First-principles data

formula	space group	system	theory	remark	θ<sub>D</sub> from elastic constants [K]
trigonal CdN<sub>2</sub>Zr	#156	-	HSE06	-	427.3
cubic MoTa<sub>2</sub>Ti	#216	-	PET-OMat-S (machine-learned potential)	-	159.9
MgAgScSe3	Cm	-	PBEsol	-	159.7
trigonal Gd<sub>2</sub>InPd<sub>6</sub>	#164	-	PBEsol	-	193.7
orthorhombic Hf<sub>3</sub>N<sub>4</sub>	#62	-	PBEsol	-	437.2
tetragonal AlCuRu<sub>2</sub>	#123	-	PBEsol	-	484.4
tetragonal In<sub>3</sub>N<sub>7</sub>Sc<sub>4</sub>	#139	I4/mmm chemical order, 57% hetero-pairs	PET-OMat-S+D3(BJ) (machine-learned potential)	-	639.3
orthorhombic Au<sub>9</sub>CuNi<sub>2</sub>	#65	-	PBEsol	-	193.2
Ga2NP	Pmn21	-	PET-OMAD-S (machine-learned potential)	-	453.5
orthorhombic GeNZr<sub>3</sub>	#63	-	r2SCAN	-	478.9
Sc2TeSe	P4/mmm	-	LDA	-	310.0
triclinic CdGa<sub>2</sub>S<sub>2</sub>Se<sub>2</sub>	#1	-	HSE06	-	249.8
tetragonal ordered LaCd<sub>0.5</sub>Zn<sub>0.5</sub>PO	#115	-	PBEsol	-	319.4
orthorhombic AgNb<sub>6</sub>Pd<sub>3</sub>	#38	-	PBEsol	-	330.9
trigonal Cl<sub>6</sub>InRbZn	#149	-	optPBE-vdW	-	173.8
orthorhombic AuHgSc	#63	-	MACE-MPA-0 (machine-learned potential)	-	191.5
monoclinic HLaO<sub>2</sub>	#11	-	PBEsol	-	378.8
orthorhombic Cu<sub>2</sub>Ni	#63	-	PBEsol	-	419.6
orthorhombic CoIr<sub>2</sub>W	#40	-	MACE-MPA-0 (machine-learned potential)	-	433.0
triclinic HfMo<sub>2</sub>O<sub>10</sub>Sn	#2	-	PBEsol	-	281.0
tetragonal Mg<sub>4</sub>MnSe<sub>4</sub>Te	#82	-	r2SCAN	-	235.3
tetragonal Sb<sub>2</sub>Sc	#129	-	r2SCAN	-	183.9
Ta2Mo8AlNi	P-1	-	PBEsol	-	391.9
LaTlS2	R-3m	on the lattice of LaTlSe2	r2SCAN	-	188.9
tetragonal ClLuO<sub>4</sub>Sb<sub>2</sub>	#123	-	PBEsol	-	351.6
monoclinic HfNb<sub>4</sub>	#12	-	r2SCAN	-	218.2
orthorhombic AlCu<sub>2</sub>Sc<sub>2</sub>	#71	-	r2SCAN	-	341.0
FePt6Ag	I4/mmm	-	MACE-MPA-0 (machine-learned potential)	-	275.4
orthorhombic Ga<sub>3</sub>Ti<sub>2</sub>Zn	#65	-	PBEsol	-	453.6
FeNi2Sb	Fm-3m	-	r2SCAN	not the ground state	295.6
GaB2P3	Imm2	-	PET-MAD-S 1.6 (machine-learned potential)	-	720.6
YSc4InN6	P3m1	-	r2SCAN	-	723.0